Simulation summary

Ba2YInS5 [Cmc21] by r2SCAN+rVV10 => total magnetic moment per atom 0.00 μ_B/atom